The point defect Pd_Ag (next to 9 Ag and 3 Al) in Al₂Cu₃Ag₂ in #156 (25% Pd) was studied in DFT-r2SCAN, where its unit-cell parameter a equals 2.802 Å, its c-axis length equals 29.09 Å, its average bond length at the dopant site (12 nearest neighbors) equals 2.752 Å and its per-atom volume change ΔV/V_0 equals -1.167 %.
Cu substituting for Mg in MgIn8 in I4/mmm (1 in 4) was studied in DFT-r2SCAN, where its unit-cell parameter a equals 9.508 Å, its c-axis length equals 5.024 Å, its average bond length at the dopant site (12 nearest neighbors) equals 3.194 Å and its per-atom volume change ΔV/V_0 equals -1.151 %.
Within DFT-r2SCAN, the point defect Zr_Ta (4-fold site) in ordered Ta₅Ge₂.₅Si₀.₅ in #22 (1 in 20) is found to have a unit-cell parameter a of 9.384 Å, a b lattice parameter of 9.391 Å, a c-axis length of 12.01 Å, an average bond length at the dopant site (4 nearest neighbors) of 2.607 Å and a per-atom volume change ΔV/V_0 of 0.852 %.
Within DFT-r2SCAN, InNb₃ in #223 is found to have a unit-cell parameter a of 5.309 Å. Experiment gives it a = 5.303 Å (A15, high-pressure phase).
Within DFT-r2SCAN, Mg substituting for Ti in TiNi2Cu in Pmmn (1 in 8) is found to have a unit-cell parameter a of 4.181 Å, a b lattice parameter of 5.162 Å, a c-axis length of 4.387 Å, an average bond length at the dopant site (12 nearest neighbors) of 2.587 Å and a per-atom volume change ΔV/V_0 of 0.332 %.
The point defect Pt_Ni (site 3 of 4) in FeNi in #160 (6.25% Pt) was studied in DFT-r2SCAN, where its unit-cell parameter a equals 2.528 Å, its c-axis length equals 49.52 Å, its average bond length at the dopant site (12 nearest neighbors) equals 2.548 Å and its per-atom volume change ΔV/V_0 equals 1.640 %.
Al₅NiY in #123 was studied in DFT-r2SCAN, where its unit-cell parameter a equals 4.203 Å and its c-axis length equals 6.798 Å.
Within DFT-r2SCAN, Zn substituting for Al (next to 9 Al and 3 Cu) in Ag3Cu2Al3 in R3m (1 in 12) is found to have a unit-cell parameter a of 2.846 Å, a c-axis length of 52.44 Å, an average bond length at the dopant site (12 nearest neighbors) of 2.745 Å and a per-atom volume change ΔV/V_0 of -0.198 %.
Within DFT-PBEsol, the point defect Ga_Al (site 2 of 2) in Al₂InSc₃N₆ in #6 (1 in 8) is found to have a unit-cell parameter a of 4.454 Å, a b lattice parameter of 4.429 Å, a c-axis length of 6.838 Å, an average bond length at the dopant site (6 nearest neighbors) of 2.209 Å and a per-atom volume change ΔV/V_0 of 0.437 %.
BaIn2Ir4Sn4 in I-42m was studied in DFT-r2SCAN, where its unit-cell parameter a equals 7.131 Å and its c-axis length equals 9.622 Å.
Within DFT-r2SCAN, Cd substituting for Mg (site 1 of 2) in MgHgS2 in P1 (1 in 8) is found to have a unit-cell parameter a of 4.121 Å, a b lattice parameter of 7.069 Å, a c-axis length of 7.119 Å, an average bond length at the dopant site (4 nearest neighbors) of 2.540 Å and a per-atom volume change ΔV/V_0 of 0.752 %.
AuRbS₂ in #127 was studied in DFT-HSE06, where its unit-cell parameter a equals 7.876 Å, its c-axis length equals 3.537 Å, its ρ_calc equals 5.246 g cm⁻³, its average distance from each atom to its closest neighbor equals 2.647 Å and its mean nearest-neighbour (NN) distance of rubidium for a coordination number of 14 equals 3.642 Å.